DFT results

With SevenNet-0 (machine-learned potential), we obtain for the (110) surface of β-Sn (I41/amd) (4.1 Å film) a surface energy of 0.3 J m⁻². Experimentally, Sn (I41/amd) has a mean surface energy of 0.673 J/m² (at melting point, in vacuum, zero creep).

With MEAM (force field), we obtain for the FeMn(101) surface (P4/mmm) (15.8 Å film) a surface energy of 1.7 J m⁻².

With PW91, we obtain for the HfTi3N4(010) surface (C2/m) (7.7 Å film) (remark: doubtful: it includes the strain energy of another functional's geometry) a surface energy of 2.7 J m⁻².

With PBEsol, we obtain for the (11-20) surface of RuCoCu2 (P3m1) (3.9 Å film) a surface energy of 2.5 J m⁻².

Calculations on the Zr2CO(110) surface (P4/mmm) (9.2 Å film) with LDA (VWN) (remark: doubtful: it includes the strain energy of another functional's geometry) yield a surface energy of 1.7 J m⁻².

With CHGNet 0.3.0+D3(BJ) (machine-learned potential), we obtain for the CdZnS2(11-20) surface (P3m1) (6.0 Å film) a surface energy of 0.5 J m⁻².

With PBEsol, we obtain for the wurtzite cadmium(II) sulfide(10-10) surface (10.7 Å film) a surface energy of 0.4 J m⁻².

With LDA, we obtain for the (001) surface of ZrTiO4 (P2/c) (5.2 Å film) a surface energy of 1.3 J m⁻².